We ran DFT-r2SCAN on a neutral oxygen vacancy defect (Vac(O)) (site 3 of 3) in Fe2K2Rb4O5 in Cm (26-atom host supercell) and found that its mean outward shift of the defect site's first shell of neighbours is 0.429 Å and its largest shift of a host atom is 0.934 Å. When a neutral Ag vacancy (6-fold site) in SrAg5 in F-43m (24-atom cell) is calculated with DFT-r2SCAN, the mean outward shift of the defect site's first shell of neighbours is -0.002 Å and the largest shift of a host atom is 0.122 Å. We ran DFT-PBEsol on a neutral silicon vacancy defect (Vac(Si)) (site 9 of 13) in GeSi13 in R3m (42-atom host supercell) (remark: doubtful: a label or description may not fit the structure that was computed) and found that its mean outward shift of the defect site's first shell of neighbours is -0.566 Å and its largest shift of a host atom is 1.933 Å. We ran DFT-r2SCAN on a neutral Ta vacancy in Ta2MnCo in P4/mmm (32-atom cell) and found that its mean outward shift of the defect site's first shell of neighbours is 0.054 Å and its largest shift of a host atom is 0.084 Å. When a neutral silicon vacancy defect (Vac(Si)) (site 2 of 3) in AgAu3La2Si4 in P-4m2 (30-atom host supercell) is calculated with DFT-r2SCAN, the mean outward shift of the defect site's first shell of neighbours is 0.049 Å and the largest shift of a host atom is 0.110 Å. When a neutral scandium antisite on the magnesium site (Sc(Mg)) in AlRu4Sc2Mg in P4/mmm (32-atom host supercell) is calculated with DFT-r2SCAN, the mean outward shift of the defect site's first shell of neighbours is 0.001 Å and the largest shift of a host atom is 0.034 Å. We ran DFT-r2SCAN on a neutral aluminum vacancy defect (Vac(Al)) in AlPdPt in Pnma (24-atom host supercell) and found that its mean outward shift of the defect site's first shell of neighbours is -0.017 Å and its largest shift of a host atom is 0.063 Å. We ran DFT-r2SCAN on a neutral palladium vacancy defect (Vac(Pd)) (5-fold site) in RhPd3Y2Ge4 in P-4m2 (40-atom host supercell) and found that its mean outward shift of the defect site's first shell of neighbours is -0.199 Å and its largest shift of a host atom is 0.234 Å. We ran DFT-r2SCAN on a neutral aluminum antisite on the arsenic site (Al(As)) (next to 1 Al and 3 In) in Al3In4As7 in Imm2 (28-atom host supercell) and found that its mean outward shift of the defect site's first shell of neighbours is 0.050 Å and its largest shift of a host atom is 0.179 Å. We ran DFT-r2SCAN on a neutral Fe vacancy (next to 6 Fe and 2 Rh) in Fe7Rh in Im-3m (32-atom cell) and found that its mean outward shift of the defect site's first shell of neighbours is -0.093 Å and its largest shift of a host atom is 0.104 Å. We ran DFT-r2SCAN on a neutral Cd vacancy in CdHgZn2S4 in I-4 (32-atom cell) and found that its mean outward shift of the defect site's first shell of neighbours is -0.062 Å and its largest shift of a host atom is 0.166 Å. When a neutral palladium vacancy defect (Vac(Pd)) (next to 3 Hf, 3 In, 4 Pd and 1 Zr) in In2Pd4ZrHf in P-6m2 (32-atom host supercell) is calculated with DFT-r2SCAN, the mean outward shift of the defect site's first shell of neighbours is -0.147 Å and the largest shift of a host atom is 1.312 Å. We ran DFT-r2SCAN on a neutral titanium vacancy defect (Vac(Ti)) (next to 1 Pd, 4 Rh and 9 Ti) in PdRhTi4 in P4/mmm (54-atom host supercell) and found that its mean outward shift of the defect site's first shell of neighbours is -0.023 Å and its largest shift of a host atom is 0.096 Å. When a neutral Ga-on-Mn antisite in Cr3MnGa2 in P4mm (24-atom cell) is calculated with DFT-r2SCAN (remark: doubtful), the mean outward shift of the defect site's first shell of neighbours is 0.024 Å and the largest shift of a host atom is 0.141 Å. We ran DFT-r2SCAN on a neutral hafnium vacancy defect (Vac(Hf)) in Al3RuHf2 in R-3m (24-atom host supercell) and found that its mean outward shift of the defect site's first shell of neighbours is 0.028 Å and its largest shift of a host atom is 0.161 Å. We ran DFT-r2SCAN on a neutral cobalt vacancy defect (Vac(Co)) in CoTi5 in P6_3/mmc (36-atom host supercell) and found that its mean outward shift of the defect site's first shell of neighbours is -0.114 Å and its largest shift of a host atom is 0.522 Å. When a neutral scandium vacancy defect (Vac(Sc)) (site 2 of 2) in AlSc4YN6 in C2/m (36-atom host supercell) is calculated with DFT-r2SCAN, the mean outward shift of the defect site's first shell of neighbours is 0.133 Å and the largest shift of a host atom is 0.462 Å. When a neutral oxygen vacancy defect (Vac(O)) in Y3O in P6_322 (24-atom host supercell) is calculated with DFT-r2SCAN, the mean outward shift of the defect site's first shell of neighbours is 0.114 Å and the largest shift of a host atom is 0.133 Å. When a neutral chromium vacancy defect (Vac(Cr)) in Ru3Cr in Imm2 (36-atom host supercell) is calculated with DFT-r2SCAN, the mean outward shift of the defect site's first shell of neighbours is -0.002 Å and the largest shift of a host atom is 0.036 Å. When a neutral indium vacancy defect (Vac(In)) in In4AsSb3 in I-42m (32-atom host supercell) is calculated with DFT-r2SCAN, the mean outward shift of the defect site's first shell of neighbours is -0.294 Å and the largest shift of a host atom is 0.345 Å. When a neutral tin antisite on the hafnium site (Sn(Hf)) (13-fold site) in Sn2RhHf6 in P-62m (27-atom host supercell) is calculated with DFT-r2SCAN, the mean outward shift of the defect site's first shell of neighbours is 0.015 Å and the largest shift of a host atom is 0.097 Å. When a neutral cadmium vacancy defect (Vac(Cd)) (site 3 of 3) in ZnCd3Se4 in Pm (32-atom host supercell) is calculated with DFT-r2SCAN, the mean outward shift of the defect site's first shell of neighbours is -0.193 Å and the largest shift of a host atom is 0.276 Å. When a neutral gold vacancy defect (Vac(Au)) (site 4 of 4) in Cu3Au8 in C2/m (33-atom host supercell) is calculated with DFT-r2SCAN, the mean outward shift of the defect site's first shell of neighbours is -0.085 Å and the largest shift of a host atom is 0.183 Å. When a neutral germanium vacancy defect (Vac(Ge)) (4-fold site) in AlIr4Sr2Ge3 in P-4m2 (30-atom host supercell) is calculated with DFT-r2SCAN, the mean outward shift of the defect site's first shell of neighbours is 0.121 Å and the largest shift of a host atom is 0.128 Å. When a neutral Cs vacancy in Cs2MgCdBi2 in P-4m2 (24-atom cell) is calculated with DFT-r2SCAN, the mean outward shift of the defect site's first shell of neighbours is -0.060 Å and the largest shift of a host atom is 0.135 Å. We ran DFT-r2SCAN on a neutral silicon vacancy defect (Vac(Si)) in WTiSi in Pnma (24-atom host supercell) and found that its mean outward shift of the defect site's first shell of neighbours is -0.035 Å and its largest shift of a host atom is 0.101 Å. We ran DFT-PBEsol on a neutral zirconium vacancy defect (Vac(Zr)) in Co3IrZr2 in R-3m (24-atom host supercell) and found that its mean outward shift of the defect site's first shell of neighbours is -0.052 Å and its largest shift of a host atom is 0.568 Å. When a neutral gallium vacancy defect (Vac(Ga)) (site 6 of 6) in AlGa6AsSb6 in R3m (42-atom host supercell) is calculated with DFT-r2SCAN, the mean outward shift of the defect site's first shell of neighbours is -0.267 Å and the largest shift of a host atom is 0.286 Å. We ran DFT-r2SCAN on a neutral molybdenum vacancy defect (Vac(Mo)) in Rh2MoW in Pmm2 (32-atom host supercell) and found that its mean outward shift of the defect site's first shell of neighbours is -0.033 Å and its largest shift of a host atom is 0.073 Å. We ran DFT-r2SCAN on a neutral Ta vacancy (9-fold site) in Ta2Si in Pnma (24-atom cell) and found that its mean outward shift of the defect site's first shell of neighbours is -0.046 Å and its largest shift of a host atom is 0.126 Å. When a neutral palladium antisite on the magnesium site (Pd(Mg)) in Pd9Fe2Mg in P4/mmm (48-atom host supercell) is calculated with DFT-r2SCAN, the mean outward shift of the defect site's first shell of neighbours is -0.003 Å and the largest shift of a host atom is 0.012 Å. When a neutral tellurium vacancy defect (Vac(Te)) in Ag3Te in C2/m (32-atom host supercell) is calculated with DFT-PBEsol, the mean outward shift of the defect site's first shell of neighbours is -0.134 Å and the largest shift of a host atom is 0.190 Å.